Simulation summary

Compound, Symmetry, System, Theory, Result
YAl7N8, Cm, conduction electrons, r2SCAN + SOC, thermoelectric power (TEP) at 900 K with doping of 1e+18 per cubic centimetre -483 uV/K; thermoelectric power (TEP) at 900 K with doping of 1e+19 per cubic centimetre -288 uV/K; thermoelectric power (TEP) at 900 K with doping of 1e+20 per cubic centimetre -117 uV/K
Pd2Si, P-62m, holes, HSE06 + SOC, thermoelectric power (TEP) at 900 K with doping of 1e+18 per cubic centimetre 15 uV/K; thermoelectric power (TEP) at 900 K with doping of 1e+19 per cubic centimetre 15 uV/K; thermoelectric power (TEP) at 900 K with doping of 1e+20 per cubic centimetre 15 uV/K; thermoelectric power (TEP) at 900 K with doping of 1e+21 per cubic centimetre 15 uV/K